Simulation summary

monolayer PtSe2 on Au(111) | r2SCAN+rVV10 with HSE06 band edges (remark: this method failed a lab check: a barrier's change between two contacts, against spectra) | barrier height ΦBn: 0.78 eV | barrier height ΦBp: 0.961 eV